First-principles data

At the detailed balance with unit sticking on rev-vdW-DF2 level, Ir(111) with adsorbed SiCl2 (remark: this method missed its lab check on binding energies) shows a log10 of the rate constant for desorption in s⁻¹ at 200 °C of -19.5, a log10 of the rate constant for desorption in s⁻¹ at 300 °C of -13.1 and a log10 of the rate constant for desorption in s⁻¹ at 400 °C of -8.7.
At the detailed balance with unit sticking on optB88-vdW//rev-vdW-DF2 level, CH3 adsorbed on Co/Si-terminated CoSi(100) (remark: the same calculation in rev-vdW-DF2 missed its lab check on binding energies) shows a log10 of the rate constant for desorption in s⁻¹ at 200 °C of -6.0, a log10 of the rate constant for desorption in s⁻¹ at 300 °C of -2.0 and a log10 of the rate constant for desorption in s⁻¹ at 400 °C of 0.7.